At the DFT (PBEsol) level, SnSi2S6 (C2) shows a mean shortest distance from S to any other atom of 2.139 Å.

At the DFT (r2SCAN) level, ordered RbBSe1.25S1.75 (P1) shows a mean shortest distance from S to any other atom of 1.899 Å.